Crystal  Symmetry  Functional  Result
FeAsP  #31  r2SCAN meta-GGA  field gradient Vzz (P) -8.40 ×10²¹ V/m²; field gradient's asymmetry (P) 0.36
Rb2LiNiCl6  #164  r2SCAN+U+rVV10  field gradient Vzz (Rb) 2.40 ×10²¹ V/m²; field gradient's asymmetry (Rb) 0.00; quadrupole coupling size (Rb) 7.74 MHz; highest NQR line (Rb) 3.87 MHz; field gradient Vzz (Li) 0.04 ×10²¹ V/m²; field gradient Vzz (Ni) 0.05 ×10²¹ V/m²
CaZnAs2  #129  r2SCAN meta-GGA  interband ε2 (3 eV) 7.9; interband ε2 (5 eV) 14
dehydrated K-natrolite (K2Al2Si3O10)  -  HSE06 hybrid DFT  computed least direct gap 6.54 eV; computed band gap with spin-orbit coupling 6.54 eV
Sc7Co2Te2  #44  r2SCAN meta-GGA  shear modulus 33.6 GPa; Young's modulus 87.6 GPa; Poisson ratio 0.30; density 4.87 g/cm³; hydrostatic bulk modulus 74.0 GPa; universal anisotropy index 0.23
LiScGeSe3  #11  HSE06 hybrid DFT  computed band gap 1.64 eV
Ag2Au9Sn  #123  r2SCAN meta-GGA  field gradient Vzz (Sn) 2.38 ×10²¹ V/m²; field gradient's asymmetry (Sn) 0.00
PdIrTe6  #148  r2SCAN+rVV10  resistivity times mean free path along worst axis 25.4 ×10⁻¹⁶ Ω m²